With DD-PBE0 on HSE06 geometries, we obtain for Sc_i in diamond cubic elemental silicon (charge +2, spin 1/2, about C3v symmetry, nucleus: Sc with 10 Si at 2.49 to 2.83 Å, part of the defect and with the most spin) (remark: not checked against measurements) a quadrupole coupling eQVzz/h of ⁴⁵Sc of 6.82 MHz.